First-principles data

Calculations on the C15 Os$_{2}$La (111) surface (alternative termination) with r²SCAN yield an E$_{surf}$ of 1.54 J/m².